DFT results

Crystal, Case, Functional, Remark, Log10 of the uptake rate on Si3N4 over that on SiO2 (150 °C), Log10 of the uptake rate on Si3N4 over that on SiO2 (250 °C), Log10 of the uptake rate on Si3N4 over that on SiO2 (350 °C)
amorphous Si₃N₄ film surface (4.3 NH₂/nm² and 4.3 NH/nm²) against amorphous SiO₂ film surface (4.1 OH/nm²), "initial uptake of methoxo(methyl)bis(methylcyclopentadienyl)hafnium with no inhibitor, precursor partial pressure 10 Pa", transition-state theory on HSE06-D3(BJ)//r2SCAN+rVV10 (no better than guessing on published processes), "r2SCAN+rVV10 missed its lab check on sticking probabilities; first steps on ideal surfaces, not a film's selectivity; one patch of a glass that a learned potential made; the reference surface relaxed to a lower form; the slab has a lower form; this approach missed its lab check on selectivity", -6.5, -6.6, -6.0